Simulation summary

Calculations on the initial uptake of MoCl5 after the inhibitor acetylacetone (enol) (100 Pa; a layer with a one-molecule gap in each cell wherever it stays) on bare W(110) versus amorphous Si3N4 with 4.3 NH2 and 4.3 NH per nm² (precursor at 10 Pa) with transition-state theory on optB88-vdW//r2SCAN+rVV10 (no better than guessing on published processes) (remark: r2SCAN+rVV10 missed its lab check on sticking probabilities; first steps on ideal surfaces, not a film's selectivity; one patch of a glass that a learned potential made; the slab has a lower form; this approach missed its lab check on selectivity; uptake on Si3N4 may be too high; uptake on W(110) may be too high) yield a log10 of the uptake rate on W(110) over that on Si3N4 (400 °C) of 7.3 and a log10 of the uptake rate on W(110) over that on Si3N4 (550 °C) of 7.0.